Computed values

| Crystal | Symmetry | Case | Method | Remark | Result |
|---|---|---|---|---|---|
| CaMg4NbO6 | C2/m | - | PBEsol | - | formation energy from the elements -2.42 eV/atom |
| triclinic Y3Pt8Cu | P1 | neutral interstitial oxygen atom (O_i), 36-atom cell, from the pure elements | HSE06 | doubtful: it includes the strain energy of another functional's geometry | formation energy -1.79 eV |